Calculations on a nitrogen self-interstitial (N$_{\mathrm{i}}$) in wurtzite gallium mononitride (charge state +2, C1 symmetry, close to Cs) with HSE06 at r2SCAN's lattice yield a length of the defect's N-N bond of 1.175 Å.

With r2SCAN+rVV10, we obtain for an N atom (in N2; bonded to N, and to Co of the surface) of reacted N2O (split into N2 (on Co) and O (on Co)) on bare Co(0001) (coverage 1.19 per nm²) (remark: other products may be lower) a d_N-N of 1.11 Å, an interatomic distance of the N-Co bond (adsorbate to substrate) of 1.86 Å and a z coordinate relative to the highest non-hydrogen atom of the slab without adsorbate of 2.0 Å.

Calculations on an N atom (bonded to N) of intact adsorbed N2 on clean CoSi$_{2}$(111) with the surface stacking sequence Si/Co/Si (adsorption density 0.91 nm⁻²) with r2SCAN+rVV10 yield a d_N-N of 1.11 Å and a z coordinate relative to the highest non-hydrogen atom of the slab without adsorbate of 2.7 Å.

With RPBE at r2SCAN's lattice, we obtain for the nitrogen-nitrogen pair (N$_{\mathrm{i}}$–N$_{\mathrm{i}}$) in monoclinic hafnium dioxide (C1-symmetric defect at the 3-fold O site, q = +2) a length of the defect's N-N bond of 1.228 Å.